- gas-phase dissociative ionization e⁻ + YH(NMe2)2 → Y(NMe2)2 + H⁺ + 2 e⁻: ωB97M-V//ωB97X-D3(BJ) (remark: not checked against measurements) reaction threshold energy from thermochemistry at 0 K 16.62 eV
- gas-phase dissociative ionization e⁻ + YEt2(NH2) → YEt(NH2) + C2H5⁺ + 2 e⁻: PBE0-D3(BJ)//ωB97X-D3(BJ) (remark: not checked against measurements) reaction threshold energy from thermochemistry at 0 K 10.76 eV
- gas-phase ion-pair formation e⁻ + TiCl3(hmds) → TiCl3⁻ + hmds⁺ (rearranged) + e⁻, hmds: bis(trimethylsilyl)amido: B2GP-PLYP-D3(BJ)//ωB97X-D3(BJ) (remark: not checked against measurements) reaction threshold energy from thermochemistry at 0 K 7.70 eV
- gas-phase ion-pair formation e⁻ + V(O)Et3 → V(O)Et2⁻ (rearranged) + C2H5⁺ + e⁻: B2GP-PLYP-D3(BJ)//ωB97X-D3(BJ) (remark: not checked against measurements) reaction threshold energy from thermochemistry at 0 K 9.58 eV
- gas-phase dissociative ionization e⁻ + VH(NHMe)3 → V(NHMe)3 + H⁺ + 2 e⁻: PBE0-D3(BJ)//ωB97X-D3(BJ) (remark: not checked against measurements) reaction threshold energy from thermochemistry at 0 K 15.96 eV
- gas-phase ion-pair formation e⁻ + TeMe(NEt2) → TeMe⁻ + NEt2⁺ (rearranged) + e⁻: B2GP-PLYP-D3(BJ)//ωB97X-D3(BJ) (remark: not checked against measurements) reaction threshold energy from thermochemistry at 0 K 5.16 eV
- gas-phase dissociative ionization e⁻ + YCl3(PMe3) → YCl3⁺ + PMe3 + 2 e⁻: ωB97M-V//ωB97X-D3(BJ) (remark: not checked against measurements) reaction threshold energy from thermochemistry at 0 K 12.04 eV
- gas-phase dissociative ionization e⁻ + HfH(NMe2)3 → HfH(NMe2)2 + NMe2⁺ (rearranged) + 2 e⁻: PBE0-D3(BJ)//ωB97X-D3(BJ) (remark: not checked against measurements) reaction threshold energy from thermochemistry at 0 K 10.00 eV
- gas-phase dissociative ionization e⁻ + Cu(hfac)2 → Cu(hfac)⁺ + hfac + 2 e⁻, hfac: hexafluoroacetylacetonato: ωB97M-V//ωB97X-D3(BJ) (remark: not checked against measurements) reaction threshold energy from thermochemistry at 0 K 12.06 eV
- gas-phase ion-pair formation e⁻ + AlCl2(NMe2) → AlCl2⁻ + NMe2⁺ (rearranged) + e⁻: ωB97M-V//ωB97X-D3(BJ) (remark: not checked against measurements) reaction threshold energy from thermochemistry at 0 K 7.38 eV
- the gas-phase ion-pair formation e⁻ + MoCl5(OSiMe3) → MoCl4(OSiMe3)⁺ + Cl⁻ + e⁻: B2GP-PLYP-D3(BJ)//ωB97X-D3(BJ) (remark: not checked against measurements) reaction threshold energy from thermochemistry at 0 K 6.33 eV
- the gas-phase dissociative electron attachment e⁻ + SnEt2Cl2 → SnEtCl2⁻ + C2H5: CCSD(T)//ωB97X-D3(BJ) (remark: not checked against measurements) reaction threshold energy from thermochemistry at 0 K -0.33 eV
- gas-phase dissociative ionization e⁻ + Co(acac)(CO) → Co(acac) + CO⁺ + 2 e⁻, acac: acetylacetonato: B2GP-PLYP-D3(BJ)//ωB97X-D3(BJ) (remark: not checked against measurements; spin-contaminated; an electronic state is unsure) reaction threshold energy from thermochemistry at 0 K 16.69 eV
- gas-phase dissociative electron attachment e⁻ + Y(NMe2)2(OH) → Y(NMe2)2 + OH⁻: r2SCAN-D4//ωB97X-D3(BJ) (remark: not checked against measurements) reaction threshold energy from thermochemistry at 0 K 3.58 eV
- gas-phase dissociative ionization e⁻ + P(NEt2)2(OH) → P(NEt2)2 + OH⁺ + 2 e⁻: ωB97M-V//ωB97X-D3(BJ) (remark: not checked against measurements) reaction threshold energy from thermochemistry at 0 K 17.14 eV
- the gas-phase ion-pair formation e⁻ + Cr(C6H6) → Cr⁻ + C6H6⁺ + e⁻: PBE0-D3(BJ)//ωB97X-D3(BJ) (remark: not checked against measurements) reaction threshold energy from thermochemistry at 0 K 8.94 eV
- gas-phase dissociative electron attachment e⁻ + BMe2(dmp) → BMe2 + dmp⁻, dmp: 3-dimethylaminopropyl: PBE0-D3(BJ)//ωB97X-D3(BJ) (remark: not checked against measurements) reaction threshold energy from thermochemistry at 0 K 4.85 eV
- gas-phase dissociative ionization e⁻ + Pt(NH2)(acac) → Pt(acac)⁺ + NH2 + 2 e⁻, acac: acetylacetonato: r2SCAN-D4//ωB97X-D3(BJ) (remark: not checked against measurements) reaction threshold energy from thermochemistry at 0 K 10.58 eV
- gas-phase dissociative ionization e⁻ + PdCpH → PdCp⁺ + H + 2 e⁻: CCSD(T)//ωB97X-D3(BJ) (remark: not checked against measurements) reaction threshold energy from thermochemistry at 0 K 9.52 eV
- the gas-phase dissociative electron attachment e⁻ + SbCl2(OiPr) → SbCl(OiPr) + Cl⁻: ωB97M-V//ωB97X-D3(BJ) (remark: not checked against measurements) reaction threshold energy from thermochemistry at 0 K -0.03 eV
- the gas-phase ion-pair formation e⁻ + Cu(acac)(thf) → Cu(acac)⁻ + THF⁺ + e⁻, acac: acetylacetonato, thf: tetrahydrofuran: B2GP-PLYP-D3(BJ)//ωB97X-D3(BJ) (remark: not checked against measurements) reaction threshold energy from thermochemistry at 0 K 10.01 eV
- gas-phase dissociative electron attachment e⁻ + RhCp(vtms) → RhCp⁻ + SiMe3(vinyl), vtms: vinyltrimethylsilane: B2GP-PLYP-D3(BJ)//ωB97X-D3(BJ) (remark: not checked against measurements) reaction threshold energy from thermochemistry at 0 K 2.07 eV
- the gas-phase ion-pair formation e⁻ + Te(NH2)(NEt2) → Te(NH2)⁻ + NEt2⁺ (rearranged) + e⁻: CCSD(T)//ωB97X-D3(BJ) (remark: not checked against measurements) reaction threshold energy from thermochemistry at 0 K 5.41 eV
- gas-phase ion-pair formation e⁻ + Fe(CO)4(PMe3) → Fe(CO)4⁻ + PMe3⁺ + e⁻: ωB97M-V//ωB97X-D3(BJ) (remark: not checked against measurements; the double hybrid and the other functionals disagree) reaction threshold energy from thermochemistry at 0 K 7.72 eV